Computed values

Compound & Space group & System & Method & Remark & DOS within ~0.4 eV of EF [states/eV per atom] \\
\hline
HfTa2C3 & P2/m & - & DFT-PBEsol & - & 0.286 \\
TaP & P-6m2 & Hf atom occupying a Ta lattice site, 1-in-18 doping, with -1.2% equibiaxial strain parallel to (0001) & TPSS & - & 0.206 \\
Sn3Si2 & R-3m & neutral Sn vacancy (site 3 of 3), 30-atom cell & DFT-PBE & - & 0.236 \\
HfMoSe3Te & P3m1 & neutral antisite Te on the Hf sublattice, 24-atom simulation cell & rev-vdW-DF2 & - & 0.343 \\
Pa3Sb4 & I-43d & Hf atom occupying a Pa lattice site, sublattice concentration 1/12 & DFT (r2SCAN) & - & 2.084 \\
Sc4COCl4 & - & neutral antisite C on the Cl sublattice (site 1 of 2) in a sheet, 20-atom simulation cell & DFT (r2SCAN) & doubtful & 0.175 \\
NiAl & R-3m & (0001) biaxial strain ε = +1.6% (a {111} plane of the underlying cubic structure) & r2SCAN+rVV10 & - & 0.444 \\
NbMoAl10 & R-3 & Zn atom occupying an Al lattice site (next to 9 Al and 3 Nb), dopant: Zn, 10% & DFT-PBEsol & - & 0.404 \\